Within DFT-PBEsol, Al1 Ir1 La2 O6 (11-1) (P2_1/c, monoclinic) (remark: may be polar) is found to have a surface energy of 1.61 J/m². Hf3 Lu2 (010) (Cmme, orthorhombic) was studied in DFT-r2SCAN, where its surface energy equals 0.84 J/m². Within DFT-r2SCAN, Li1 O8 Pa3 (111) (Pm-3m, cubic) is found to have a surface energy of 0.76 J/m². Within DFT-PBEsol, C1 Ta2 Zn3 Zr3 (11-21) (P6_3/mcm, hexagonal) is found to have a surface energy of 2.27 J/m². Within DFT-r2SCAN, N3 Ru1 Zr5 (001) (P4/mmm, tetragonal) is found to have a surface energy of 1.85 J/m². Within r²SCAN+rVV10, Dy1 P2 Se6 Tl1 (001) (P2_1, monoclinic) (same facet, different termination) is found to have a surface energy of 0.32 J/m². Within DFT-r2SCAN, Sn2 Zr1 (021) (Cmcm, orthorhombic) is found to have a surface energy of 0.87 J/m². Within r²SCAN+rVV10, thorium disilicide (21-30) (P6/mmm, hexagonal) is found to have a surface energy of 1.20 J/m². Within DFT-r2SCAN, Be1 O4 Si1 Zn1 (112) (I-4, tetragonal) (remark: may be polar) is found to have a surface energy of 2.83 J/m². Ni3 P3 Y1 (107) (I4/mmm, tetragonal) (without spin polarization) was studied in DFT-r2SCAN, where its surface energy equals 1.00 J/m². Within DFT-r2SCAN, the (321) surface of Th4Ru3 (I-43d) is found to have a surface energy of 1.23 J/m². Within DFT-r2SCAN, cobalt monophosphide (011) (Pnma, orthorhombic) is found to have a surface energy of 1.13 J/m².